First-principles data

AuIn2 (space group Fm-3m, cubic) (sheared by +3.6% between the [001] and [110] axes) was studied in DFT (r2SCAN), where its tangential stress equals 0.759 GPa.